Compound	Symmetry	System	Theory	Calculated band gap Eg [eV]
LaAuS2	R-3m	(10-10) surface, 7.7 Å film	N12-SX	0.6